DFT results

tetragonal Ca2 Pt7 Sc1 Si3 (No. 119) was studied in r²SCAN, where its ⟨q_Bader⟩(Ca) equals 1.45 e, its ⟨q_Bader⟩(Sc) equals 1.74 e, its ⟨q_Bader⟩(Pt) equals -1.18 e and its ⟨q_Bader⟩(Si) equals 1.20 e.

NaAgAlF6 (P42nm) was studied in HSE06, where its largest magnitude of the magnetisation integrated over one Ag-centred atomic sphere equals 0.67 Bohr magnetons.

Within r2SCAN+U+rVV10, triclinic Tl2Ni(H2P2O7)2·2H2O (No. 2) is found to have an effective valence band density of states (300 K) of 1.1e+20 cm⁻³, a VB1–VB2 splitting in the spin channel of the VBM of 0.13 eV and an absolute VBM↑–VBM↓ separation of 0.05 eV.

Within r2SCAN+rVV10, monoclinic Au1 F8 H2 Rb1 (No. 12) is found to have a mh* along a of 2.6 m_e, a m*h,b of 3.0 m_e and a hole effective mass perpendicular to the ab plane of 42 m_e.

hexagonal Cs1 Np1 Te2 (No. 194) was studied in r2SCAN+rVV10, where its Np–Te nearest-neighbor distance equals 3.18 angstrom and its Cs–Te nearest-neighbor distance equals 3.79 angstrom.

Within r²SCAN, Na3Li3Sc2F12 (Ia-3d) is found to have a modulus of rigidity (G) of 23.0 GPa, a Young's modulus of elasticity of 59.0 GPa, a negative ratio of transverse to axial strain of 0.28, a ρ of 2.78 g/cm³, a bulk modulus of 45.0 GPa and an elastic anisotropy index Aᵁ of 0.05.

Within HSE06, monoclinic Br12 Cu5 Li1 (No. 12) is found to have a calculated bandgap of 0.57 eV.

tetragonal Ca1 Ga4 Ir4 La1 (No. 123) was studied in r²SCAN, where its Fermi-level density of states equals 0.53 per eV per atom.

monoclinic Ge1 K1 S3 Y1 (No. 11) was studied in r2SCAN+rVV10 shifted to the HSE06 gap, where its principal index of refraction at λ = 589 nm with vibration direction 26° from c equals 2.36, its refractive index for 589 nm light polarised at an angle of 44° to the a-axis equals 2.59 and its nb(589 nm) equals 3.25.

Ba2CuGe2Si (Fmmm) was studied in r²SCAN, where its 4p orbital population per Ge atom (occupied states) equals 3.5, its mean energy of the filled germanium 4p states measured from the Fermi level equals -2.44 eV, its 3p orbital population per Si atom (occupied states) equals 3.4 and its mean energy of the filled silicon 3p states measured from the Fermi level equals -2.53 eV.

Within r²SCAN, hexagonal Au1 Ni1 P2 Sr2 (No. 187) is found to have a B0 of 77 GPa.

MoOF (C2/m) was studied in HSE06, where its largest magnitude of the magnetisation integrated over one Mo-centred atomic sphere equals 1.68 Bohr magnetons.